DFT results

Formula, Symmetry, Functional, E_form [eV/atom]
Sc3SeP2, Immm, DFT-PBEsol, -1.7
RuBiSe, "P21/c, monoclinic", DFT-r2SCAN, -0.3
In4Al3As2Sb5, "R3m, rhombohedral", DFT-PBEsol, -0.1
Bi2SSe2, R-3m, RPA@r2SCAN, -0.4